First-principles data

## tetragonal (P42/nmc) ZrO2, clamped to the polar phase's (001) plane at 0% biaxial strain, in its own lowest orientation
r²SCAN+rVV10 results
effective coordination number of Zr: 6.4
mean bond length of Zr: 2.148 Å
effective coordination number of O: 3.2
mean bond length of O: 2.148 Å

## nitrogen-doped ZrO2, monoclinic P21/c polymorph, 3.12% anion-site substitution, 1.56% of O sites vacant as compensation, epitaxially constrained to the polar phase's +2% biaxially strained (111) plane, in its own most stable orientation, Zr32O61N2 cell
r²SCAN+rVV10 results
effective coordination number of Zr: 6.6
mean bond length of Zr: 2.139 Å
effective coordination number of N: 3.8
mean bond length of N: 2.127 Å
effective coordination number of O: 3.4
mean bond length of O: 2.137 Å